First-principles data

Within transition-state theory on optB88-vdW//r²SCAN+rVV10, the reaction MoOCl4 → MoOCl3* + Cl* on amorphous WO3 with 4.1 OH per nm² (a model of tungsten's native oxide) (1.46 nm² cell, gas at 10 Pa) (remark: r2SCAN+rVV10 missed its lab check on sticking probabilities; one patch of a glass that a learned potential made; the product can fall back, so it assumes a further step that takes 1 s; with estimated vibrations) is found to have a log10 of the net rate per site in s⁻¹, ignoring competing reactions (150 °C) of -0.4, a log10 of the net rate per site in s⁻¹, ignoring competing reactions (250 °C) of -3.0, a log10 of the net rate per site in s⁻¹, ignoring competing reactions (350 °C) of -4.8 and a log10 of the net rate per site in s⁻¹, ignoring competing reactions (450 °C) of -6.1.
Within PBE0-D3(BJ)//ωB97X-D3(BJ), gaseous MoO(Me-amd)⁻ (triplet, anion of: (N,N'-dimethylacetamidinato)oxomolybdenum) (remark: the singlet is spin-contaminated, so the true gap is probably about twice this; a ground state's spin is unsure) is found to have an electronic energy of the singlet relative to the triplet of 0.02 eV.
Within harmonic transition-state theory on optB88-vdW//rev-vdW-DF2, the surface reaction cyclo[C(CH)CCHCHCH](ads) → cyclo[C(C)CCHCHCH](ads) + H(ads) on Al3Sc(111) with mixed Al/Sc termination (remark: the same calculation in rev-vdW-DF2 missed its lab check on barriers) is found to have a log10 of the forward rate constant in s⁻¹ (200 °C) of 0.5, a log10 of the forward rate constant in s⁻¹ (300 °C) of 2.7, a log10 of the forward rate constant in s⁻¹ (400 °C) of 4.3 and a log10 of the backward rate constant in s⁻¹ (300 °C, per site at unit coverages) of 6.5.
Within binary-encounter-Bethe (BEB) theory on Hartree-Fock orbitals with an ωB97M-V threshold, gaseous BF(NH2)2 (name: diaminofluoroborane) (remark: not checked against measurements) is found to have an electron-impact ionization rate coefficient (Maxwellian electrons, kT = 2 eV) of 1.4e-16 m³/s, an electron-impact ionization rate coefficient (Maxwellian electrons, kT = 3 eV) of 1.1e-15 m³/s, an electron-impact ionization rate coefficient (Maxwellian electrons, kT = 5 eV) of 7.3e-15 m³/s and an electron-impact ionization rate coefficient (Maxwellian electrons, kT = 10 eV) of 4.2e-14 m³/s.
Ca on Ga's site in ZnInGaO4 in R3m (ordered model, charge -1, no free-carrier scattering, averaged over directions) was studied in PBEsol (partly with r²SCAN force constants) + T-matrix and Boltzmann transport (remark: the same calculation in r2SCAN missed its lab check on dopants that give free carriers; the defect's scattering is probably a little low; the real, disordered material conducts heat much less well), where its lattice thermal conductivity at 300 K (1e17 defects/cm³) equals 23.2 W/(m K), its lattice thermal conductivity at 300 K (1e18 defects/cm³) equals 23.2 W/(m K), its lattice thermal conductivity at 300 K (1e19 defects/cm³) equals 22.9 W/(m K), its lattice thermal conductivity at 300 K (1e20 defects/cm³) equals 20.8 W/(m K) and its lattice thermal conductivity at 300 K (1e21 defects/cm³) equals 14.4 W/(m K).
Within rev-vdW-DF2, the reaction CH3CCH* → CH2CCH* + H* on Al-terminated θ-CuAl2(001) (remark: not checked against measurements) is found to have a reaction energy (each species adsorbed separately) of 0.21 eV.
An O atom (bonded to 2 In and 1 Ga at 1.93 to 2.13 Å) in amorphous In-Ga oxide (In:Ga = 2:1) (defect-free, quenched sample 1) was studied in r²SCAN with semicore states (remark: such values missed their lab check; a learned potential made the glass), where its quadrupole coupling C_Q of ¹⁷O equals 5.42 MHz.
the product complex of the gas-phase reaction Si(CH3)3(NHSi(CH3)3) + SiF(OH)(OSiH3)2 → Si(CH3)3(OSiF(OSiH3)2) + Si(CH3)3(NH2) (singlet; second reactant: a molecular model of a silanol beside a fluoride; surface modeled: silica) was studied in ωB97M-V//ωB97X-D3(BJ) (remark: not checked against measurements), where its enthalpy at 298 K relative to the separated reactants equals -89.8 kJ/mol.